First-principles data

PBEsol+U run on infinite-layer CaCuO₂, neutral vacancy on the Ca sublattice, 32-atom cell finished: DOS near EF (about ±0.4 eV) = 0.291 states/eV per atom
LDA run on Pt₆GeGaSi (P6̄) finished: DOS near EF (about ±0.4 eV) = 0.371 states/eV per atom
LDA run on ordered Al₀.₅In₁.₅NP (R3m) finished: DOS near EF (about ±0.4 eV) = 0.121 states/eV per atom, energy relative to the composition-weighted average of Al₂NP and In₂NP in their R3m forms = 6.169 meV/atom
PBE run on NiCo₂S₄ (I4₁/amd), neutral vacancy on the S sublattice, 28-atom cell finished: DOS near EF (about ±0.4 eV) = 0.638 states/eV per atom
PBE run on PdS₂ (Pbca), neutral Pd self-interstitial, 24-atom cell (remark: doubtful: the average over energy may be far from the value at the Fermi level itself, and can even change the other way) finished: DOS near EF (about ±0.4 eV) = 0.271 states/eV per atom
SCAN run on MoN (P6₃/mmc), Sb atom occupying a Mo lattice site (site 2 of 2), 25% Sb finished: DOS near EF (about ±0.4 eV) = 0.271 states/eV per atom
PBE run on CoCuAl₂ (P4/mmm), neutral Al-on-Cu antisite defect, 32-atom cell finished: DOS near EF (about ±0.4 eV) = 0.374 states/eV per atom, degree of spin polarisation around EF = -4.60 %, maximum atom-resolved spin moment = 0.505 μB
PBEsol run on NiTi₂ (Fm3̄m), Pt atom occupying a Ni lattice site, 1 in 8 finished: DOS near EF (about ±0.4 eV) = 1.549 states/eV per atom, total spin moment per cell = 0.022 μB, maximum atom-resolved spin moment = 0.001 μB
rSCAN run on HfReSi (P31m) finished: DOS near EF (about ±0.4 eV) = 0.251 states/eV per atom
r2SCAN+D3(BJ)-ATM run on ordered SnSi₁.₅Ge₀.₅C₂ (Cm) finished: DOS near EF (about ±0.4 eV) = 0.095 states/eV per atom
r2SCAN run on TiNbRu2 (Fm-3m), neutral Ti-on-Ru antisite, 32-atom cell finished: DOS near EF (about ±0.4 eV) = 0.639 states/eV per atom
r2SCAN run on B2 NiAl (Pm3̄m), Ga atom occupying an Al lattice site, 25% Ga finished: DOS near EF (about ±0.4 eV) = 0.441 states/eV per atom